DFT results

CN3SrTh3 [#221] / HSEsol / calculated band gap: 0.00 eV
O9V2Zn4 [#4] / DFT-HSE06 / calculated band gap: 4.25 eV
N11Na2Nb4Ti4V [#166] / DFT-r2SCAN / calculated band gap: 0.00 eV
MgAl3C2N [P63/mmc] / DFT-HSE06 / calculated band gap: 2.99 eV
O30TeW9 [#51] / DFT-HSE06 / calculated band gap: 1.19 eV
GaO3Si [#162] / DFT-HSE06 / calculated band gap: 5.44 eV
BeGeInN3 [#9] / DFT-r2SCAN / calculated band gap: 2.27 eV
CoSiTe [#14] / r2SCAN+rVV10 / calculated band gap: 0.61 eV
C7Nb8Zr3 [#164] / DFT-r2SCAN / calculated band gap: 0.00 eV
AsIn4P2Sb [#7] / DFT-HSE06 / calculated band gap: 0.86 eV
Lu5O18PbY6 [#6] / DFT-HSE06 / calculated band gap: 1.74 eV
La2MnO4 [#139] / DFT-r2SCAN / calculated band gap: 0.00 eV